Calculated properties

CsSrAs in P4/nmm by mBJ → theoretical difference between the lowest direct gap and the fundamental band gap in mBJ 0.14 eV